Computed values

* Sr3La3Ge4 (Amm2): r2SCAN avg. Bader vol. (Sr) 22.5 Å^3, avg. Bader vol. (La) 29.8 Å^3, avg. Bader vol. (Ge) 35.5 Å^3
* orthorhombic Zr3Hf (Pmm2): r2SCAN avg. Bader vol. (Hf) 26.3 Å^3, avg. Bader vol. (Zr) 22.2 Å^3
* trigonal SrRa2Se3 (P-3m1): r2SCAN+rVV10 avg. Bader vol. (Ra) 32.6 Å^3, avg. Bader vol. (Sr) 20.6 Å^3, avg. Bader vol. (Se) 43.9 Å^3
* trigonal UCaKBr6 (P-31c): r2SCAN+U avg. Bader vol. (K) 23.4 Å^3, avg. Bader vol. (Ca) 13.9 Å^3, avg. Bader vol. (U) 23.0 Å^3, avg. Bader vol. (Br) 45.3 Å^3
* orthorhombic OsMgO4 (Cmmm): r2SCAN avg. Bader vol. (Mg) 4.7 Å^3, avg. Bader vol. (Os) 10.4 Å^3, avg. Bader vol. (O) 12.5 Å^3
* C13H9ClN2O2 (P21): r2SCAN+rVV10 avg. Bader vol. (C) 9.6 Å^3, avg. Bader vol. (H) 5.4 Å^3, avg. Bader vol. (O) 17.5 Å^3, avg. Bader vol. (N) 13.6 Å^3, avg. Bader vol. (Cl) 29.5 Å^3
* In4BrCl3 (Pmn21): r2SCAN+rVV10 avg. Bader vol. (In) 31.0 Å^3, avg. Bader vol. (Br) 33.0 Å^3, avg. Bader vol. (Cl) 28.4 Å^3
* orthorhombic In2NiGd (Cmcm): r2SCAN avg. Bader vol. (Gd) 19.1 Å^3, avg. Bader vol. (Ni) 17.6 Å^3, avg. Bader vol. (In) 23.4 Å^3
* monoclinic IrY3C4 (C2/m): r2SCAN avg. Bader vol. (Y) 15.0 Å^3, avg. Bader vol. (Ir) 22.7 Å^3, avg. Bader vol. (C) 13.9 Å^3
* trigonal Bi2La3Se (P-3m1): r2SCAN+rVV10 avg. Bader vol. (La) 24.7 Å^3, avg. Bader vol. (Bi) 45.7 Å^3, avg. Bader vol. (Se) 35.4 Å^3
* monoclinic Ga5Ni2Ti4 (P2/m): r2SCAN avg. Bader vol. (Ti) 10.8 Å^3, avg. Bader vol. (Ni) 14.9 Å^3, avg. Bader vol. (Ga) 17.9 Å^3
* UFe4P12 (Im-3): r2SCAN avg. Bader vol. (U) 18.0 Å^3, avg. Bader vol. (Fe) 9.8 Å^3, avg. Bader vol. (P) 14.6 Å^3